Simulation summary

compound	symmetry	functional	result
Li1 Nb10 O18	P2_1/c	r2SCANh	ΔHf -2.7 eV/atom
Nd3Cu4Si4	Immm	DFT (r2SCAN)	r2SCAN plasma frequency 3.54 eV; r2SCAN resistivity of a square wire of width 8 nm at 300 K 40.0 micro-ohm cm; phonon-limited resistivity at 77 K from the Ziman formula (r2SCAN) 4.53 micro-ohm cm; τ_Drude (300 K, r2SCAN) 12.4 fs; temperature coefficient of the phonon-limited resistivity at 300 K in r2SCAN 0.375 % per K; ratio of the largest to the smallest principal resistivity 2.24
Ba1 Ge1 O6 Te1	P312	hybrid DFT (HSE06)	theoretical minimum direct band gap 5.23 eV; bandgap calculated with spin–orbit coupling (SOC) 5.06 eV
O1 S2 Sb2	P4/nmm	rev-vdW-DF2	theoretical minimum direct band gap 0.30 eV